Pb3W4La2SiC2 in No. 107; DFT-PBEsol; heat of formation: 0.07 eV/atom
Pt2BaAs in No. 122, -1% uniaxial strain along [110]; PET-OMat-S (machine-learned potential); strain energy per atom: 0.200 meV per atom; uniaxial stress σ (positive in tension): -0.222 GPa